otherwise hydrogen-covered silicon (001)-(2×1) surface, reaction Si2H6(g) → SiH3* + SiH3* (dissociative adsorption; SiH3 goes to the Ge atom and SiH3 to the Si atom) at neighbouring atoms of two dimers in one row (bare Si and bare Ge), 2.36 nm² cell | r²SCAN+rVV10 (remark: this method missed its lab check on barriers) | activation barrier (from the adsorbed state) 0.33 eV | transition-state energy (relative to the separated reactants) -0.14 eV | reverse barrier 2.43 eV | overall barrier (largest rise from any state to a later one) 0.33 eV
bare tungsten(110), reaction C6H13S* + H2O → HexSH + OH* at a full inhibitor layer of hexanethiol (bound by HexSH → C6H13S* + ½ H2; 6.1 per nm²), 1.48 nm² cell | RPBE//r²SCAN+rVV10 (remark: r2SCAN+rVV10 missed its lab check on layers' densities and losses; a higher saddle may lie on the way; an unconfirmed saddle; includes a rearrangement of the surface; the reference surface relaxed to a lower form; the saddle may be that of another motion) | activation barrier (from the adsorbed state) 0.74 eV
OH-terminated 4H-SiC(0001) (one OH per surface Si atom), reaction O-H* + HfCl4 → O-HfCl3* + HCl, 0.98 nm² cell | HSE06-D3(BJ)//r²SCAN+rVV10 (remark: r2SCAN+rVV10 missed its lab check on barriers; an unconfirmed saddle; on the hexagonally stacked one of this polytype's two terraces) | activation barrier (from the adsorbed state) 0.34 eV | transition-state energy (relative to the separated reactants) -0.93 eV
non-crystalline Al2O3, reaction Al-O + H2O → Al-OH + H-O of one molecule with one Al-O bond, at one 1.72 Å bond picked for a low transition state, with the attacked Al bonded to 4 O, and the leaving O to 3 Al at angles of 127° and 148° to the bond | r²SCAN+rVV10 (remark: barely checked against measurements; a learned potential made the glass; other bonds change too; probably about 0.2 eV too low, to judge by coupled cluster on molecules; the search is unsure in glasses with a metal; includes the molecule's move from another atom, where it may react more easily; the attacked bond doesn't fully break; a higher saddle may lie on the way) | activation barrier (from the molecule's lowest state beside the bond) 0.49 eV
fluorine-passivated wurtzite ZnO(10-10) with 11.9 fluorine atoms per nm², ligand transfer F* + TiCl4 → Cl* + TiFCl3, which hands Cl to a top Zn atom (originally bonded to 4 F and 1 O), 1.34 nm² cell | rev-vdW-DF2//r²SCAN+rVV10 (remark: r2SCAN+rVV10 missed its lab check on barriers; a higher saddle may lie on the way; a ligand has nearly transferred in the adsorbed state; a lower path may exist; the barrier may be largely the molecule's release from another site; the saddle covers only part of the step; the surface is metastable, as it has a lower form) | activation barrier (from the adsorbed state) 0.52 eV
non-crystalline Si2N2O, reaction Si-O + HCl → Si-Cl + H-O of one molecule with one Si-O bond, at the bond with the lowest transition state found | r²SCAN on r²SCAN+rVV10 geometries (remark: barely checked against measurements; a learned potential made the glass; probably about 0.2 eV too low, to judge by coupled cluster on molecules; the molecule may have easier ways to react; the attacked bond doesn't fully break) | activation barrier (from the molecule's lowest state beside the bond) 0.39 eV
amorphous sp²-bonded BN, reaction B-N + NH3 → B-NH2 + H-N of one molecule with one B-N bond, mean over 3 typical bonds | rev-vdW-DF2 on r²SCAN+rVV10 geometries (remark: barely checked against measurements; the glass is a bond-switching model; probably about 0.2 eV too low, to judge by coupled cluster on molecules; at some sites the attacked bond doesn't fully break; at some sites it includes the molecule's move from another atom, where it may react more easily; at some sites the molecule is no longer intact at the start) | activation barrier (from the molecule's lowest state beside the bond) 1.92 eV
Si(111) with a monolayer of H (one on each outermost Si atom), etch step (*Si)SiCl3 + H2O(g) → *SiH + SiCl3(OH)(g) (H2O breaking the last Si-Si back bond), 1.15 nm² cell | HSE06-D3(BJ)//r²SCAN+rVV10 with a CCSD(T) cluster correction (remark: r2SCAN+rVV10 missed its lab check on barriers) | activation barrier (from the adsorbed state) 2.03 eV | transition-state energy (relative to the separated reactants) 1.87 eV | reverse barrier (from the adsorbed products) 2.74 eV | overall barrier (largest rise from any state to a later one, desorption included) 2.03 eV
adsorbate-free Ge(001)-(2×1) strained biaxially by −3.0% in the surface plane, reaction Si2H6(g) → Si2H5* + H* (dissociative adsorption) at the two atoms of one dimer (bare Ge and bare Ge), 2.41 nm² cell | HSE06-D3(BJ)//r²SCAN+rVV10 (remark: r2SCAN+rVV10 missed its lab check on barriers) | activation barrier (from the adsorbed state) 0.63 eV | transition-state energy (relative to the separated reactants) -0.14 eV | reverse barrier 1.79 eV | overall barrier (largest rise from any state to a later one) 0.63 eV
adsorbate-free Cu(111), etch step CCl4(g) → CCl3 (on 3 Cu) + Cl (on 3 Cu), where the CCl3 is held only through its Cl, with no bond from its C to the surface (CCl4 breaking its C-Cl bond), 0.88 nm² cell | RPBE//r²SCAN+rVV10 (remark: not checked against measurements) | activation barrier (from the adsorbed state) 0.17 eV | transition-state energy (relative to the separated reactants) 0.77 eV | overall barrier (largest rise from any state to a later one) 0.77 eV
amorphous SiO2 surface with an OH density of 4.1 nm⁻², etch step (*O)2Si(OH)2 + HCl(g) → (*O)SiCl(OH)2 + *OH (HCl breaking the Si-O back bond), at a site where one Si atom starts bonded to O at 1.60, O at 1.63, O at 1.64, O at 1.64 Å, 1.45 nm² cell | HSE06-D3(BJ)//r²SCAN+rVV10 (remark: r2SCAN+rVV10 missed its lab check on barriers; one patch of a glass that a learned potential made; one site of one small amorphous model; the surface is metastable, as it has a lower form) | activation barrier (from the adsorbed state) 1.47 eV | transition-state energy (relative to the separated reactants) 1.11 eV | reverse barrier 1.11 eV | overall barrier (largest rise from any state to a later one) 1.47 eV
TiN(100) (clean surface), reaction WF6 → WF5* + F* at a full inhibitor layer of acetic acid (bound by AcOH → C2H3O2* + ½ H2; 5.6 per nm²), 1.78 nm² cell | r²SCAN+rVV10 (remark: not checked against measurements; from a constrained structure, not a true saddle; its electronic state is in doubt; other bonds change too; the adsorbed precursor is ionized, so this holds only at about one per cell; the inhibitors move aside, over an unknown barrier) | activation barrier (from the adsorbed state) 0.72 eV
amorphous Si3N4, surface groups: 4.3 NH2/nm² + 4.3 NH/nm², reaction N-H* + Ru(cymene)(chd) → N-Ru(cymene)(chd·H)* (Ru(cymene)(chd) = (1,3-cyclohexadiene)(p-cymene)ruthenium), 1.16 nm² cell | ωB97M-V//r²SCAN+rVV10 (remark: r2SCAN+rVV10 missed its lab check on barriers; a lower path may exist; crowded by its periodic images; its edge-sharing tetrahedra may be unusually reactive; one patch of a glass that a learned potential made; the slab has a lower form) | activation barrier (from the adsorbed state) 2.10 eV | transition-state energy (relative to the separated reactants) 0.93 eV
amorphous HfO2 surface with an OH density of 6.7 nm⁻², reaction FC6H4NH2 → FC6H4NH2* (which only swaps a proton with the surface), 1.19 nm² cell | optB88-vdW//r²SCAN+rVV10 (remark: r2SCAN+rVV10 missed its lab check on barriers; a lower path may exist; one patch of a glass that a learned potential made; the saddle may be that of another motion; the step only swaps a proton, and leaves the molecule whole) | activation barrier (from the adsorbed state) 1.19 eV | transition-state energy (relative to the separated reactants) -0.24 eV
Cu2O(100) with a bridging OH density of 5.6 nm⁻², as a model of the native oxide on Cu, reaction O-H* + HfCpCl3 → O-HfCl3* + CpH (HfCpCl3 = trichloro(cyclopentadienyl)hafnium), 1.43 nm² cell | rev-vdW-DF2//r²SCAN+rVV10 (remark: r2SCAN+rVV10 missed its lab check on barriers; includes a rearrangement of the surface) | activation barrier (from the adsorbed state) 1.00 eV
clean (111) surface of Al, reaction MoCl4* → MoCl3* + Cl* (further dissociation; following MoCl5 → MoCl4* + Cl*; the grafted Mo is bonded to four Al of the surface), 1.10 nm² cell | rev-vdW-DF2//r²SCAN+rVV10 (remark: not checked against measurements; a higher saddle may lie on the way; other bonds change too; the saddle covers only part of the step; the saddle may be that of another motion) | activation barrier 0.37 eV | reverse barrier 0.18 eV
5-fold site on the GaF3(01-12) surface, ligand transfer F* + SiCl4 → Cl* + SiFCl3, which hands Cl to a top Ga atom (originally bonded to 5 F), 2.01 nm² cell | HSE06-D3(BJ)//r²SCAN+rVV10 (remark: r2SCAN+rVV10 missed its lab check on barriers) | activation barrier (from the adsorbed state) 0.36 eV | transition-state energy (relative to the separated reactants) -0.27 eV | reverse barrier (from the adsorbed products) 0.65 eV | overall barrier (largest rise from any state to a later one, desorption included) 0.39 eV
a-Si:H with 10 at.% H (H12Si108 model), reaction Si-Si + H2 → Si-H + H-Si of one molecule with one Si-Si bond, at one 2.36 Å bond picked as typical, with the attacked Si bonded to 4 Si, and the leaving Si to 4 Si at angles of 88°, 102° and 111° to the bond | r²SCAN on r²SCAN+rVV10 geometries (remark: barely checked against measurements; a learned potential made the glass; other bonds change too; probably about 0.2 eV too low, to judge by coupled cluster on molecules) | activation barrier (from the molecule's lowest state beside the bond) 1.55 eV
otherwise H-covered Si0.75Ge0.25(001)-2×1, reaction SiH2Cl2(g) → SiH2Cl* + Cl* (dissociative adsorption) at the two atoms of one dimer (bare Si and bare Si), 2.41 nm² cell | HSE06-D3(BJ)//r²SCAN+rVV10 (remark: r2SCAN+rVV10 missed its lab check on barriers; one random arrangement of the alloy) | activation barrier (from the adsorbed state) 0.02 eV | transition-state energy (relative to the separated reactants) -0.50 eV | reverse barrier 2.07 eV | overall barrier (largest rise from any state to a later one) 0.02 eV
H/Ru(0001) (θ = 1 ML, fcc hollows), reaction MoCl5 → MoCl4* + Cl*, 1.01 nm² cell | optB88-vdW//r²SCAN+rVV10 (remark: r2SCAN+rVV10 missed its lab check on barriers; crowded by its periodic images; the adsorbed molecule is an ion) | activation barrier (from the adsorbed state) 0.40 eV
AlN(0001) surface terminated by NH2 on three quarters of the top Al and by NH3 on the remaining quarter, reaction N-H* + HfCp2Me2 → N-Hf(C5H5)Me2* + CpH (HfCp2Me2 = bis(cyclopentadienyl)dimethylhafnium), 1.00 nm² cell | r²SCAN+rVV10 (remark: this method missed its lab check on barriers; crowded by its periodic images; the polar slab has an unscreened field) | activation barrier (from the adsorbed state) 2.57 eV | transition-state energy (relative to the separated reactants) 1.89 eV
bare (111)B face of InAs reconstructed with 2×2 periodicity, reaction H2S(g) → SH* + H* (dissociative adsorption) at two atoms of one trimer (bare As and bare As), 1.92 nm² cell | RPBE//r²SCAN+rVV10 (remark: r2SCAN+rVV10 missed its lab check on barriers) | activation barrier (from the adsorbed state) 1.39 eV | transition-state energy (relative to the separated reactants) 1.55 eV | overall barrier (largest rise from any state to a later one) 1.55 eV
anatase TiO2(001) ALD starting surface with 4.7 terminal hydroxyls (OH) per nm², reaction O-H* + SiCl4 → O-SiCl3* + HCl (first ligand exchange), 1.28 nm² cell | RPBE//r²SCAN+rVV10 (remark: r2SCAN+rVV10 missed its lab check on barriers; a lower path may exist; a more strongly bound state lies off this path; the saddle covers only part of the step) | activation barrier (from the adsorbed state) 1.06 eV | overall barrier (largest rise from any state to a later one, desorption included) 1.30 eV
clean amorphous InGaZnO4 surface, etch step CH3Cl(g) → CH3 (on 1 O) + Cl (on 2 Zn) (CH3Cl breaking its C-Cl bond), 1.16 nm² cell | ωB97M-V//r²SCAN+rVV10 (remark: not checked against measurements; one patch of a glass that a learned potential made) | activation barrier (from the adsorbed state) 0.70 eV | transition-state energy (relative to the separated reactants) -0.27 eV | reverse barrier 2.15 eV
diamond(111), with one H on each top C atom, reaction C-H* + SiMe3(NMe2) → C-SiMe3* + HNMe2 (ligand exchange on a hydrogen-ended surface), 0.88 nm² cell | HSE06-D3(BJ)//r²SCAN+rVV10 (remark: not checked against measurements; a structure isn't fully relaxed) | activation barrier (from the adsorbed state) 4.22 eV | transition-state energy (relative to the separated reactants) 3.69 eV | reverse barrier (from the adsorbed products) 2.74 eV | overall barrier (largest rise from any state to a later one, desorption included) 4.22 eV
otherwise H-covered GaN(0001), with one In atom in the nearest like top site that isn't bonded to the site, reaction NH3(g) + CH3* → NH2* + CH4(g) (exchange with a surface group; the molecule's H atom bonds to the surface group's C atom, and the rest of the molecule stays on the surface) at a surface Ga atom, H on three top atoms in four, a neighbouring Ga bears H, 1.05 nm² cell | ωB97M-V//r²SCAN+rVV10 (remark: not checked against measurements) | activation barrier (from the adsorbed state) 1.68 eV | transition-state energy (relative to the separated reactants) -0.28 eV | reverse barrier (from the adsorbed products) 0.38 eV